amorphous In-Ga-Zn oxide (In:Ga:Zn = 1:1:2), O vacancy (charge +1; the missing O was bonded to 2 Ga and 1 Zn; nearest metals Ga at 1.9 Å, Zn at 2.3 Å, Ga at 2.4 Å, Zn at 3.1 Å and Ga at 3.5 Å)
functional: DFT-r2SCAN
remark: not checked against measurements; a learned potential made the glass; this form is never the stable one in HSE06
standard deviation of the whole ESR pattern from In, Ga and H hyperfine splittings: 78.3 mT
standard deviation of the whole ESR pattern from In, Ga and H hyperfine splittings (without the nucleus that adds most): 8.2 mT
participation ratio of the spin (as a share of a cell of about 160 atoms): 0.046

amorphous oxide with a metal composition of In:Ga:Zn = 10:1:1, O vacancy holding one H (charge 0; with one electron trapped on metals)
functional: HSE06 on r²SCAN geometries
remark: not checked against measurements; a learned potential made the glass; such forms are almost never the stable ones; most sites may ionize in a larger cell; some sites have a separate and much higher structure than the next lower charge's
standard deviation of the whole ESR pattern from In, Ga and H hyperfine splittings (mean over 6 sites): 512.6 mT
standard deviation of the whole ESR pattern from In, Ga and H hyperfine splittings (lowest of 6 sites): 267.1 mT
standard deviation of the whole ESR pattern from In, Ga and H hyperfine splittings (highest of 6 sites): 716.5 mT
scatter (1σ) of the standard deviation of the whole ESR pattern from In, Ga and H hyperfine splittings (over 6 sites): 176.1 mT

non-crystalline In-Zn oxide of metal composition In:Zn = 1:3, O vacancy holding one H (charge 0; as H on metal; the missing O was bonded to 4 Zn; nearest metals Zn at 1.9 Å, Zn at 2.1 Å, Zn at 2.1 Å, Zn at 2.7 Å and Zn at 3.3 Å)
functional: LAK on r²SCAN geometries
remark: not checked against measurements; a learned potential made the glass; the structure isn't a minimum in HSE06; it may ionize in a larger cell; this form is never the stable one in HSE06
standard deviation of the whole ESR pattern from In, Ga and H hyperfine splittings: 12.5 mT
standard deviation of the whole ESR pattern from In, Ga and H hyperfine splittings (without the nucleus that adds most): 7.7 mT
participation ratio of the spin (as a share of a cell of about 150 atoms): 0.060

amorphous oxide with a metal composition of In:Ga:Zn = 1:3:2, O vacancy holding one H (charge 0; with one electron trapped on metals)
functional: HSE06 on r²SCAN geometries
remark: not checked against measurements; a learned potential made the glass; such forms are almost never the stable ones; some sites may ionize in a larger cell; some sites have a separate and much higher structure than the next lower charge's
standard deviation of the whole ESR pattern from In, Ga and H hyperfine splittings (mean over 23 sites): 178.9 mT
standard deviation of the whole ESR pattern from In, Ga and H hyperfine splittings (lowest of 23 sites): 26.9 mT
standard deviation of the whole ESR pattern from In, Ga and H hyperfine splittings (highest of 23 sites): 693.7 mT
scatter (1σ) of the standard deviation of the whole ESR pattern from In, Ga and H hyperfine splittings (over 23 sites): 166.7 mT

non-crystalline Ga-Zn oxide of metal composition Ga:Zn = 1:1, O vacancy holding one H (charge 0; as H on metal; the missing O was bonded to 2 Ga and 1 Zn; nearest metals Ga at 1.8 Å, Ga at 1.8 Å, Ga at 3.5 Å, Zn at 3.6 Å and Zn at 3.6 Å)
functional: LAK on r²SCAN geometries
remark: not checked against measurements; a learned potential made the glass; this form is never the stable one in HSE06
standard deviation of the whole ESR pattern from In, Ga and H hyperfine splittings: 181.2 mT
standard deviation of the whole ESR pattern from In, Ga and H hyperfine splittings (without the nucleus that adds most): 7.1 mT
participation ratio of the spin (as a share of a cell of about 160 atoms): 0.024

amorphous In-Ga-Zn oxide (In:Ga:Zn = 5:1:6), O vacancy holding one H (charge 0; as H on metal; the missing O was bonded to 2 In and 2 Zn; nearest metals In at 1.7 Å, In at 2.1 Å, Zn at 2.5 Å, Zn at 2.7 Å and Zn at 2.9 Å)
functional: LAK on r²SCAN geometries
remark: not checked against measurements; a learned potential made the glass; it may ionize in a larger cell; this form is never the stable one in HSE06
standard deviation of the whole ESR pattern from In, Ga and H hyperfine splittings: 466.0 mT
standard deviation of the whole ESR pattern from In, Ga and H hyperfine splittings (without the nucleus that adds most): 31.7 mT
participation ratio of the spin (as a share of a cell of about 160 atoms): 0.039

non-crystalline In-Zn oxide of metal composition In:Zn = 5:1, interstitial H (charge 0; as H on metal; nearest metals Zn at 1.8 Å, In at 2.2 Å, In at 2.8 Å, In at 3.0 Å and Zn at 3.1 Å)
functional: LAK on r²SCAN geometries
remark: not checked against measurements; a learned potential made the glass; the structure isn't a minimum in HSE06; this form is never the stable one in HSE06
standard deviation of the whole ESR pattern from In, Ga and H hyperfine splittings: 25.6 mT
standard deviation of the whole ESR pattern from In, Ga and H hyperfine splittings (without the nucleus that adds most): 13.9 mT
participation ratio of the spin (as a share of a cell of about 170 atoms): 0.032

non-crystalline In-Zn oxide of metal composition In:Zn = 2:1, O vacancy holding one H (charge 0; as H on metal; the missing O was bonded to 2 In and 1 Zn; nearest metals In at 2.1 Å, In at 2.2 Å, Zn at 2.8 Å, In at 3.5 Å and Zn at 3.7 Å)
functional: HSE06 on r²SCAN geometries
remark: not checked against measurements; a learned potential made the glass; it may ionize in a larger cell; this form is never the stable one in HSE06
standard deviation of the whole ESR pattern from In, Ga and H hyperfine splittings: 531.7 mT
standard deviation of the whole ESR pattern from In, Ga and H hyperfine splittings (without the nucleus that adds most): 27.1 mT
participation ratio of the spin (as a share of a cell of about 170 atoms): 0.026

Ga2O3 in the amorphous state, O vacancy holding one H (charge 0; as H on metal; the missing O was bonded to 3 Ga; nearest metals Ga at 1.9 Å, Ga at 2.2 Å, Ga at 2.3 Å, Ga at 3.0 Å and Ga at 3.5 Å)
functional: DFT-r2SCAN
remark: not checked against measurements; a learned potential made the glass; this form is never the stable one in HSE06
standard deviation of the whole ESR pattern from In, Ga and H hyperfine splittings: 170.5 mT
standard deviation of the whole ESR pattern from In, Ga and H hyperfine splittings (without the nucleus that adds most): 8.5 mT
participation ratio of the spin (as a share of a cell of about 180 atoms): 0.019

amorphous Ga-Zn oxide (Ga:Zn = 1:2), O vacancy holding one H (charge 0; as H on metal; the missing O was bonded to 2 Ga and 1 Zn; nearest metals Zn at 1.7 Å, Ga at 2.1 Å, Ga at 2.1 Å, Ga at 3.4 Å and Zn at 3.4 Å)
functional: HSE06 on r²SCAN geometries
remark: not checked against measurements; a learned potential made the glass; it may ionize in a larger cell; this form is never the stable one in HSE06
standard deviation of the whole ESR pattern from In, Ga and H hyperfine splittings: 133.9 mT
standard deviation of the whole ESR pattern from In, Ga and H hyperfine splittings (without the nucleus that adds most): 15.4 mT
participation ratio of the spin (as a share of a cell of about 160 atoms): 0.032

amorphous In-Ga-Zn oxide (In:Ga:Zn = 3:1:1), O vacancy holding one H (charge 0; with one electron trapped on metals)
functional: LAK on r²SCAN geometries
remark: not checked against measurements; a learned potential made the glass; such forms are almost never the stable ones; most sites may ionize in a larger cell; some sites aren't minima in HSE06; some sites have a separate and much higher structure than the next lower charge's
standard deviation of the whole ESR pattern from In, Ga and H hyperfine splittings (mean over 12 sites): 317.6 mT
standard deviation of the whole ESR pattern from In, Ga and H hyperfine splittings (lowest of 12 sites): 106.2 mT
standard deviation of the whole ESR pattern from In, Ga and H hyperfine splittings (highest of 12 sites): 506.1 mT
scatter (1σ) of the standard deviation of the whole ESR pattern from In, Ga and H hyperfine splittings (over 12 sites): 155.8 mT

amorphous InGaZnO4 of low density (4.75 g/cm³), O vacancy holding one H (charge 0; with one electron trapped on metals)
functional: DFT-r2SCAN
remark: not checked against measurements; a learned potential made the glass; such forms are almost never the stable ones; some sites may ionize in a larger cell; some sites have a separate and much higher structure than the next lower charge's
standard deviation of the whole ESR pattern from In, Ga and H hyperfine splittings (mean over 25 sites): 461.9 mT
standard deviation of the whole ESR pattern from In, Ga and H hyperfine splittings (lowest of 25 sites): 13.7 mT
standard deviation of the whole ESR pattern from In, Ga and H hyperfine splittings (highest of 25 sites): 802.8 mT
scatter (1σ) of the standard deviation of the whole ESR pattern from In, Ga and H hyperfine splittings (over 25 sites): 270.5 mT

non-crystalline Ga-Zn oxide of metal composition Ga:Zn = 2:1, O vacancy (charge +1; the missing O was bonded to 3 Ga; nearest metals Ga at 1.6 Å, Ga at 2.1 Å, Ga at 2.2 Å, Ga at 3.1 Å and Zn at 3.3 Å)
functional: HSE06 on r²SCAN geometries
remark: not checked against measurements; a learned potential made the glass; this form is never the stable one in HSE06
standard deviation of the whole ESR pattern from In, Ga and H hyperfine splittings: 89.3 mT
standard deviation of the whole ESR pattern from In, Ga and H hyperfine splittings (without the nucleus that adds most): 11.1 mT
participation ratio of the spin (as a share of a cell of about 170 atoms): 0.032